DFT results

Crystal & Symmetry & System & Theory & Remark & Result & measured \\
\hline
NbWB & Cmcm & (101) surface & r²SCAN & - & γ$_{surf}$ 3.30 J m⁻² & - \\
SiTe$_4$O$_4$F$_{20}$ & I$\bar{4}$, tetragonal & - & HSE & - & calculated band gap E$_g$ 6.04 eV & - \\
Ti$_8$Al$_2$Sn$_3$N$_4$ & Pm, monoclinic & - & r²SCAN & - & volume 14.3 Å³ per atom & - \\
NbNi$_4$IrCuTe$_2$ & C2/m, monoclinic & (100) slab, spin-paired calculation & r²SCAN & - & γ$_{surf}$ 0.32 J m⁻² & - \\
Sc$_3$CO$_2$ & Immm, orthorhombic & (001) slab & r²SCAN & - & workfunction 1.65 eV & - \\
CoNiSn$_3$ & P3m1, trigonal & (0001) slab & r²SCAN & on the first side of (0001), S next to Sn, H to Co & H$_2$S dissociation barrier relative to the adsorbed molecule at the r2SCAN level 0.55 eV; ΔE‡_diss from H$_2$S(g) (r²SCAN) 0.46 eV; E$_{ads}$(dissociated H$_2$S, adjacent fragments, r2SCAN) -0.51 eV; DFT-r2SCAN transition-state energy for bond cleavage in H$_2$S 0.46 eV & - \\
ZrTiSi & I4/mmm, tetragonal & - & derived from PBEsol, and from the RPA on the lowest face (on RPBE's orbitals, with PBEsol's relaxation) & - & Gb/γ$_s$ with b the interatomic spacing and γ$_s$ from the RPA 8.5 & - \\
trirutile Cr$_2$MoO$_6$ & - & (110) slab & r²SCAN & - & non-dissociative CH$_4$ adsorption energy with the r2SCAN functional -0.24 eV & - \\
Nb$_2$Ga$_2$GeSi & Amm2, orthorhombic & - & r²SCAN & - & shear elastic modulus 104 GPa; modulus of elasticity in tension 255 GPa & - \\
La$_{12}$ScPd$_{11}$AgSn$_{11}$ & Amm2, orthorhombic & - & r²SCAN & - & heat of formation -0.92 eV atom⁻¹ & - \\
monoclinic cupric oxide & C2/c, monoclinic & - & r2SCAN+U & - & bulk modulus K 112 GPa & - \\
SrPo & Fm-3m & - & HSE & - & calculated smallest direct gap 2.34 eV; calculated band gap with SOC 1.42 eV; calculated density 6.13 g/cm^3; E$_{compound}$ − E$_{competing}$ phases -354 meV/atom & density = 6.3 g/cm³ (halite type) \\
SrBi$_2$O$_4$ & C2/m, monoclinic & element: O, temperature: 1200, vacancies: 2 & PET-MAD corrected by r2SCAN+U, by classical dynamics & - & log₁₀ D*(O) (value or upper bound, 1200 K, 2% O vacancies, MD with a DFT-corrected MLIP) -5.60 cm²/s; logarithm of the oxygen ion conductivity (or its upper limit) at 1200 K with 2% vacancies on the oxygen sublattice -0.34 log₁₀ of S/cm; Arrhenius barrier E$_{act}$ for O diffusion at a vacancy fraction of 2% on O sites, by MD with a DFT-corrected force field 0.62 eV & - \\
Pt$_3$In$_2$ & Pmma, orthorhombic & - & r²SCAN & - & calculated density 14.63 g/cm^3; E$_{compound}$ − E$_{competing}$ phases 42 meV/atom; cohesive energy (E$_{coh}$) 4.91 eV atom⁻¹; density of states at the Fermi level 0.33 per eV per atom & - \\
Mg$_3$CdV$_4$F$_{16}$ & Cmmm, orthorhombic & (110) slab & r2SCAN+U & - & γ$_{surf}$ 0.86 J m⁻² & - \\
ScB$_3$C$_3$ & P6$_3$/mcm, hexagonal & - & HSE & - & calculated band gap E$_g$ 0.00 eV & - \\